| formula | system | method | mean net Bader charge of Ba [e] | mean net Bader charge of Hf [e] | mean net Bader charge of O [e] |
|---|---|---|---|---|---|
| antipolar orthorhombic (Pbca) HfO2 with Ba on 3.12% of the cation sites and compensating vacancies on 1.56% of the O sites | clamped to the polar phase's (111) plane at +1% biaxial strain, in its own lowest orientation, one quasi-random Hf31BaO63 cell | r2SCAN+rVV10 | 1.54 | 2.73 | -1.37 |